When C15H12N4O4 (P-1) is calculated with r2SCAN+rVV10 shifted to the HSE06 gap, the energy at which direct absorption first reaches 1 per micrometre is 3.51 eV, the calculated absorption threshold measured from the band-gap energy is 0.08 eV, the energy at which direct absorption first reaches 10 per micrometre is 4.29 eV, the absorption coefficient at 589 nm from direct transitions is 0.00 per μm and the theoretical maximum power conversion efficiency of a 0.5 μm thick solar cell from direct absorption is 1.1 %.